Computed values

At the PET-OMAD-S (machine-learned potential) level, MoPt3Pd3 (P63/m) (remark: without LO-TO splitting) shows a top zone-centre optical mode of 224 cm^-1.
At the PBEsol level, Ti6AuGa5(0 0 1) surface (Immm) (film 11.8 angstroms in thickness) shows a workfunction of 4.2 eV.
At the r²SCAN level, TaNb2Mo3(1 0 0) surface (Cmm2) (film 9.6 angstroms in thickness) shows a density of states within about 0.2 eV of the Fermi energy of 1.024 states/eV per atom.
At the BEEF-vdW level, the point defect Bi_Ge in Ti5Ge3 (P-31m) (site fraction 1/18) shows a density of states within about 0.4 eV of the Fermi energy of 0.823 states/eV per atom.
At the HSEsol level, Hf2Ru(1 1 0) surface (P4/mmm) (film 9.1 angstroms in thickness) shows a calculated E_gap of 0.0 eV.
At the r²SCAN level, the neutral point defect V_Ni (14-fold site) in Co5Ni2Ge4 (P3m1) (33-site supercell, all Δμ = 0 relative to the elemental phases) shows a defect formation energy of 0.8 eV.
At the HISS level, the (010) surface of MgPd2 (Pnma) (8.2 Å film) (remark: doubtful: it includes the strain energy of another functional's geometry) shows a surface energy of 1.3 J/m².
At the HSE06 level, the neutral point defect Se_Ge in Mg2GeSe4 (I-42m) (35 atoms/cell) shows a calculated largest Eg near the Fermi energy of 1.686 eV and a calculated energy gap between occupied and unoccupied states of 1.686 eV. As measured, undoped Mg2GeSe4 (orthorhombic, Pnma) has a band gap of 2.02 eV (single crystal).